Calculated properties

formula & symmetry & case & theory & remark & result \\
\hline
tantalum hemicarbide & P-3m1 & Si dissolved, chemical potentials bounded by the elemental phases or spontaneous vacancy formation, competing compounds not considered & PBEsol on r²SCAN geometries & the same calculation in r2SCAN missed its lab check & activation energy for Ta-vacancy-mediated diffusion at equilibrium under Ta-rich conditions, referenced to the most stable site 9.09 eV; equilibrium activation energy Q for diffusion via Ta vacancies in the C-rich limit, measured from its lowest-energy site 7.31 eV \\
ditantalum nitride & P-31m & Al dissolved, chemical potentials bounded by the elemental phases or spontaneous vacancy formation, competing compounds not considered & RPBE on r²SCAN geometries & the same calculation in r2SCAN missed its lab check & activation energy for Ta-vacancy-mediated diffusion at equilibrium under Ta-rich conditions, referenced to the most stable site 5.42 eV; equilibrium activation energy Q for diffusion via Ta vacancies in the N-rich limit, measured from its lowest-energy site 4.25 eV \\
tantalum nitride & P-6m2 & Cu dissolved, chemical potentials bounded by the elemental phases or spontaneous vacancy formation, competing compounds not considered & DFT (r2SCAN) & this method missed its lab check & activation energy for Ta-vacancy-mediated diffusion at equilibrium under Ta-rich conditions, referenced to the most stable site 5.91 eV; equilibrium activation energy Q for diffusion via Ta vacancies in the N-rich limit, measured from its lowest-energy site 3.26 eV \\
TaC & Fm-3m & dissolved Ti, rich limits set by the pure elements or spontaneous vacancies, ignoring other compounds & PBEsol on r²SCAN geometries & the same calculation in r2SCAN missed its lab check & activation energy for Ta-vacancy-mediated diffusion at equilibrium under Ta-rich conditions, referenced to the most stable site 8.96 eV; equilibrium activation energy Q for diffusion via Ta vacancies in the C-rich limit, measured from its lowest-energy site 8.53 eV \\